Computed values

formula & symmetry & system & functional & result \\
\hline
Ti & P63/mmc & Ar migration by the interstitial mechanism, at the highest saddle for diffusion in three dimensions, Ar next to 6 Ti, host Ti displaced off the lattice sites & r2SCAN meta-GGA & energy ħω of the lower of the two Ar modes transverse to the diffusion path (frozen lattice) 24 meV; energy ħω of the higher of the two Ar modes transverse to the diffusion path (frozen lattice) 34 meV \\
molybdenum mononitride & Pnma, #62 & one Ar atom captured by the Mo monovacancy, Ar with 6 N and 8 Mo neighbors & r2SCAN meta-GGA & Ar LVM energy (lowest of 3 modes, fixed host) 32 meV; Ar vibrational energy ħω (middle of three modes, frozen host lattice) 36 meV; highest Ar vibrational frequency ħω in the rigid-lattice approximation 45 meV \\